Calculated properties

pristine (-111) facet of m-ZrO2, C atom (in C2H6N; bonded to 3 H and N; 1.3 Å above the adsorbate-free surface's top heavy atom) of the adsorbed product of the step SiMe3(NMe2) → SiMe3* + NMe2*, 0.75 nm⁻² coverage; HSE06 ΔSCF on r²SCAN+rVV10 geometries (remark: not checked against measurements; the product may have lower forms); core-level C 1s binding-energy shift (relative to C bonded to 3 H and N in gaseous SiMe3(NMe2)): -0.46 eV
an isolated pair of neutral O and Sb atoms, lowest electronic state found, head-on collision, by centre-of-mass energy; scalar-relativistic ωB97M-V (remark: not checked against measurements); distance of closest approach (at 1000 eV): 0.4703 Å; distance of closest approach (at 3000 eV): 0.3034 Å
free pair of neutral aluminum and strontium atoms, lowest electronic state found, positive when Sr carries the partial positive charge; scalar-relativistic r²SCAN; dipole moment (1.8 Å apart): 7.23 D; dipole moment (2 Å apart): 1.68 D; dipole moment (2.2 Å apart): 2.68 D; dipole moment (2.4 Å apart): 3.79 D; dipole moment (2.6 Å apart): 4.67 D; dipole moment (2.8 Å apart): 5.31 D
Mo(NH2)F5 adsorbed on Mo/N-terminated β-Mo2N(001); r²SCAN+rVV10//rev-vdW-DF2 (remark: the same calculation in rev-vdW-DF2 missed its lab check; may include the slab's own magnetism); formation energy (against Mo(s), HF(g), NH3(g) and H2(g)): -6.52 eV
bare Cu(111), reaction Hf(NMe2)4 → C8H23HfN4* + H* (by C-H scission; Hf(NMe2)4 = tetrakis(dimethylamido)hafnium) at a full inhibitor layer of butylamine (bound by BuNH2 → C4H10N* + ½ H2; 6.1 per nm²), less one molecule per cell,, 1.48 nm² cell; r²SCAN+rVV10; reacting C-H distance at the transition state: 2.19 Å; reacting H-Cu distance at the transition state: 1.62 Å; reacting C-Cu distance at the transition state: 3.77 Å
hydrogen-passivated Si0.5Ge0.5(100)-2×1 surface (one H on each dimer atom), C atom (in C5H3F6O2; bonded to 3 F and C; one of 2 alike) of reacted hexafluoroacetylacetone (enol) (turned into C5H3F6O2 (with H from the slab, on Si)), 0.82 nm⁻² coverage; PBEsol ΔSCF on r²SCAN+rVV10 geometries (remark: its lab check passed, but had no case like this; one random arrangement of the alloy; other products may be lower); core-level C 1s binding energy (from the vacuum level of the adsorbate-free surface, calibrated to one measured line): 296.79 eV
(2×1) Si(100) with H on every dimer atom, one each, etch step (*Si)2SiF2 + F(g) → (*Si)SiF3 + *Si• (F• breaking the Si-Si back bond; once the site has reacted with 1 HF), A = 1.18 nm² per surface cell; RPBE//r²SCAN+rVV10 (remark: not checked against measurements; the path was followed in a higher electronic state); reaction energy (from the separated reactants to the product): -3.67 eV
hydroxylated α-cristobalite SiO2(101) surface with a single-silanol density of 4.9 OH/nm², etch step (*O)3SiF + HF(g) → (*O)2SiF2 + *OH (HF breaking the Si-O back bond), A = 1.63 nm² per surface cell; rev-vdW-DF2//r²SCAN+rVV10 (remark: r2SCAN+rVV10 missed its lab check on barriers); activation barrier (from the adsorbed state): 1.50 eV; transition-state energy (relative to the separated reactants): 0.88 eV; reverse barrier: 0.64 eV
gaseous HfCl3(NCO), name: trichloro(isocyanato)hafnium; ωB97M-V//ωB97X-D3(BJ); Hf 5d share of the extra electron's orbital in the relaxed anion: 61 %; Hf 6s share of the extra electron's orbital in the relaxed anion: 20 %; Cl 3p share of the extra electron's orbital in the relaxed anion: 7 %; share of the extra electron's orbital in the relaxed anion that lies outside the free atoms' occupied shells: 8 %; root-mean-square radius of the extra electron's orbital in the relaxed anion: 1.8 Å
fluorinated α-Al2O3(0001), with 15.3 F per nm², ligand transfer F* + BCl3 → Cl* + BFCl2, which hands Cl to a top Al atom (originally bonded to 3 O and 3 F; already with 1 Cl in place of as many F), 1.37 nm² cell; r²SCAN+rVV10 (remark: not checked against measurements); adsorption energy before reaction (negative if bound): -0.33 eV; reaction energy (from the separated reactants to the separated products, in the surface's lowest form found): 0.73 eV
amorphous 1:3:2 indium-gallium-zinc oxide, In atom (neighbours O at 2.11, 2.14, 2.14, 2.16 and 2.35 Å; nearest metal Ga at 2.97 Å; 2.27 Å from the defect) at an O vacancy (charge +2; the missing O was bonded to 1 In, 1 Ga and 1 Zn; nearest metals Zn at 1.7 Å, Ga at 2.0 Å, In at 2.3 Å, Ga at 2.6 Å and Ga at 2.8 Å); HSE06 ΔSCF on r²SCAN geometries (remark: not checked against measurements; a learned potential made the glass; without the cell's charged background, about 0.2 eV higher per unit of positive charge); core-level In 3d binding-energy shift (relative to its element's mean in the defect-free film): 0.88 eV
the gas-phase reaction AlH2(CH3) → Al(CH3) + H2; optB88-vdW//PBE0-D3(BJ) (remark: the same calculation in ωB97M-V missed its lab check); reaction enthalpy at 298 K: 105.7 kJ/mol
the reaction Mo(acac)2* + H* → Mo(acac)* + Hacac* on Mo(321), Hacac: acetylacetone (enol), acac: acetylacetonate; rev-vdW-DF2 (remark: this method missed its lab check; a much lower path may exist; DFT didn't follow the whole path); activation barrier from the separately adsorbed reactants: 2.54 eV
a 5-atom Cu cluster on bare monoclinic HfO2(-111), lowest heaped or upright form; r²SCAN+rVV10; shortest Cu-Cu distance within the cluster: 2.24 Å; shortest distance to a surface O atom: 1.85 Å; net Bader charge on the cluster: 0.17 e; net Hirshfeld spin moment on the cluster: 0.8 μB; adhesion energy against the free cluster frozen in this shape (positive if bound): 5.15 eV
beta-Si3N4 [P63/m], P on Si's site next to Ti on Si's site, charge 0, C1 symmetry, local vibrational mode: the only one, mainly a stretch of N-P; r²SCAN (remark: may lie within the host's longitudinal optical band); harmonic wavenumber: 1162 cm-1; harmonic wavenumber (¹⁵N in place of ¹⁴N at an N 1.58 Å from the defect's P): 1136 cm-1
a-InGaZnO4 at a low density of 4.75 g/cm³, 13 O atoms (those within 4 Å of the defect) at an O vacancy holding two H (charge 0; as two H on metals; the missing O was bonded to 2 In and 1 Zn; nearest metals In at 2.1 Å, In at 2.5 Å, Zn at 2.5 Å, Zn at 2.6 Å and Zn at 3.7 Å); r²SCAN (remark: not checked against measurements; a learned potential made the glass); mean initial-state O 1s binding-energy shift (relative to the same atoms without the defect): 0.00 eV
bare Ru(0001) surface, ordered monolayer of the thiol C7H8S (R-SH → RS* + ½ H2, R = benzyl), molecules packed at 4.54 per nm², 2 to a cell; r²SCAN+rVV10 on rev-vdW-DF2 geometries (remark: this kind of calculation missed its lab check; such changes were mostly too negative); change in work function on coating: -1.78 eV
N vacancy in the near-interface region of Si3N4 on polar-face GaN, 1.2 Å into the amorphous Si3N4 from interface 1, the Ga face, (0001), of GaN against Si3N4, total charge +2, reaction: H in the N vacancy → the vacancy + H on a nearby anion; HSE06 + transition-state theory with a kT/h prefactor (remark: one path at one site in one model; a higher saddle may be missing; more than one step, with one saddle converged; the products have a lower arrangement; not checked against measurements); log10 of the zero-point-corrected reverse rate per second (at 125 °C): -17.5; log10 of the zero-point-corrected reverse rate per second (at 400 °C): -4.8
amorphous 1:3:6 indium-gallium-zinc oxide, O atom (bonded to 1 In and 3 Zn; 3.16 Å from the defect) at an O vacancy (charge +2; the missing O was bonded to 1 In, 1 Ga and 1 Zn; nearest metals Ga at 2.3 Å, Zn at 2.4 Å, In at 2.5 Å, Ga at 2.7 Å and Zn at 3.2 Å); r²SCAN (remark: not checked against measurements; a learned potential made the glass; without the cell's charged background, about 0.2 eV higher per unit of positive charge; with the core hole its sign may differ); initial-state O 1s binding-energy shift (relative to its element's mean in the defect-free film): 0.07 eV; initial-state O 1s binding-energy shift (relative to the same atom without the defect): 0.12 eV
*Nb(CO)3 → *Nb(CO)2 + *CO on the Si-terminated (10-12) facet of NbSi2; optB88-vdW//rev-vdW-DF2 (remark: this method puts whole depositions too far uphill); reaction energy (each species adsorbed separately): 0.02 eV
the reaction C2H6* → 2 CH3* on Si-terminated HfSi(210) (axes b < c < a); optB88-vdW//rev-vdW-DF2 (remark: not checked against measurements); reaction energy (each species adsorbed separately): 0.80 eV
wurtzite AlN alloyed with Mg and Ta at 25% and 12.5% of the cation sites, respectively, ε = -1% (biaxial), (0001) film, Al30Mg12Ta6N48 SQS supercell, collective wurtzite-to-wurtzite inversion via the layered-hexagonal geometry; GGA-PBEsol (remark: the same calculation in r2SCAN+rVV10 missed its lab check; real films switch at far lower fields); intrinsic coercive field from the path's steepest slope (forward): 24.4 MV/cm; intrinsic coercive field from the path's steepest slope (backward): 22.9 MV/cm
a-InGaO (In:Ga = 1:1), O atom (bonded to 3 In and 1 Ga; 2.71 Å from the defect) at interstitial H (charge -1; as H on metal; nearest metals In at 1.9 Å, In at 2.3 Å, In at 2.7 Å, In at 3.2 Å and Ga at 3.4 Å); LAK on r²SCAN geometries (remark: such values missed their lab check; a learned potential made the glass; usually not the lowest form at this charge); quadrupole coupling C_Q of ¹⁷O: -2.10 MHz
amorphous SiBCN with 8% H (modelled as Si28B24N54C8H10), reaction B-C + NH3 → B-NH2 + H-C of one molecule with one B-C bond, mean over 3 typical bonds; rev-vdW-DF2 on r²SCAN+rVV10 geometries (remark: the same calculation in r2SCAN+rVV10 missed its lab check on reaction energies; the glass is a bond-switching model; this glass's gap and easiest reactions may be those of defects); reaction energy (from the free gas and the empty glass, negative if favourable): -0.06 eV